Calculated properties

When the vacancy-vacancy pair (v_C–v_C) in cubic diamond (carbon) (charge 0, spin 1, about C2 symmetry, nucleus: C with 4 C at 1.54 to 1.55 Å, 4.44 Å from the atom with the most spin, mean of 2 alike) is calculated with r²SCAN on HSE06 geometries (remark: the ground state is unsure; may be spin-contaminated), the integrated spin magnetization in the atom's Voronoi volume is 0.031 electrons. We ran PBEsol on HSE06 geometries on the B-C pair (B_Si–Cᵢ) in diamond cubic silicon (charge 0, spin 1/2, about C2v symmetry, nucleus: Si with 1 C at 1.87 Å and 3 Si at 2.34 to 2.44 Å, 1.87 Å from the atom with the most spin, mean of 2 alike) and found that its integrated spin magnetization in the atom's Voronoi volume is 0.017 electrons. When a vacancy of O next to a vacancy of O in Si2N2O in Cmc21 (charge +1, spin 1/2, about Cs symmetry, nucleus: Si with 1 O at 1.63 Å and 3 N at 1.71 to 1.76 Å, 2.94 Å from the atom with the most spin, mean of 2 alike) is calculated with DD-PBE0 on HSE06 geometries (remark: this charge is never the stable one), the integrated spin magnetization in the atom's Voronoi volume is 0.004 electrons. We ran PBEsol on HSE06 geometries on Na at an interstitial site (Naᵢ) in quartz (silica) in P3₂21 (charge 0, spin 1/2, about C1 symmetry, nucleus: Si with 4 O at 1.69 to 1.76 Å, with the most spin) (remark: this charge is never the stable one) and found that its integrated spin magnetization in the atom's Voronoi volume is 0.527 electrons.